crystal; symmetry; functional; remark; result; measured
Ga6NP4As; P3m1; LAK; doubtful: the cell isn't fully relaxed; volume 19.9 Å³/atom; -
HfZrCN; Pmm2; GGA-PBEsol; without LO-TO splitting; highest zone-center phonon 663 cm-1; -
Zr6Ag3Al2In; Cmmm; HSE; -; "density of states within about 0.4 eV of the Fermi level 0.636 states/eV per atom; energy of mixing from Zr2AgAl and Zr2AgIn in the P4/mmm structure 8.956 meV/atom"; -
CoAuAg2; R3m; GGA-PBEsol; -; volume 15.3 Å³/atom; -
KYS2; P-3m1; GGA-PBEsol; -; static dielectric constant 12.2; -
lead sesquioxide; P21/c; r²SCAN; -; formation energy -1.10 eV/atom; formation enthalpy -491.7 kJ/mol (298 K)
ScRuCoP2; I-4m2; AM05; doubtful: it includes the strain energy of another functional's geometry; formation energy -1.02 eV/atom; -
Ca2MgAsSb; Cmc21; LDA; -; hole mass (harmonic mean over directions) 0.895 m_e; -